Computed values

Tl (P63/mmc), (0001) surface, 11.1 Å film
functional: PBEsol+SOC
density of states within about 0.2 eV of the Fermi level: 0.420 states/eV per atom

NaAgTe (P4/nmm), neutral Te interstitial, 24-atom cell
functional: DFT-PBE
theoretical gap between filled and empty levels: 0.191 eV

trigonal ZrSeTe (P3m1, No. 156), two-dimensional (2D) nanosheet, 3 monolayers
functional: DFT (LDA)
density of states within about 0.2 eV of the Fermi level: 0.233 states/eV per atom

rhombohedral copper indium diselenide (R3m, No. 160)
functional: DFT (LDA)
density of states within about 0.4 eV of the Fermi level: 0.142 states/eV per atom

WAl4 (I4/m), (110) surface, 4.6 Å film
functional: DFT-PBE
work function: 3.93 eV

pyrite-type nickel disulfide (Pa-3, No. 205)
functional: optB88-vdW
density of states within about 0.4 eV of the Fermi level: 0.759 states/eV per atom

trigonal GaAl5As6 (P3m1, No. 156), In(Ga), 1 in every 4 substituted
functional: RPBE+D3
remark: doubtful: it includes the strain energy of another functional's geometry
substitution energy: 0.40 eV

anti-CdI2-type dititanium oxide (P-3m1, No. 164), (11-20) surface plane, 6.0-Å-thick slab
functional: DFT-PBE
surface energy: 2.14 J/m²

orthorhombic AgBiSCl2 (Cmcm, No. 63), (100) surface plane, 6.0-Å-thick slab
functional: DFT-PBEsol
theoretical smallest direct gap: 1.795 eV

monoclinic Hg4S2SeTe (Cm, No. 8), (010) surface plane, 10.8-Å-thick slab
functional: DFT (LDA)
remark: doubtful: it includes the strain energy of another functional's geometry
surface energy: 0.36 J/m²

Zn2CdO3 (Cmc21), (100) surface, 15.4 Å film
functional: r2SCAN+D4
remark: doubtful: it includes the strain energy of another functional's geometry
surface energy: 1.18 J/m²

α-quartz germanium dioxide
functional: HSE06@PBE
theoretical band gap: 5.03 eV
experiment: band gap 6.6 eV (hexagonal, quartz type)

tetragonal PdGa5 (I4/mcm, No. 140), Zn(Ga) (2-fold site), 1 in every 20 substituted
functional: PET-MAD-S 1.6 (machine-learned potential)
substitution energy: -0.18 eV

LuScSi2O7 (C2), neutral Lu interstitial, 33-atom cell
functional: DFT-r2SCAN
largest shift of a host atom: 0.838 Å

TaNbAsP (Imm2)
functional: DFT-PBE
formation energy: -0.80 eV per atom

costibite cobalt antimony sulfide (Pmn21, No. 31), (100) surface plane, 5.4-Å-thick slab
functional: DFT-PBEsol
surface energy: 1.29 J/m²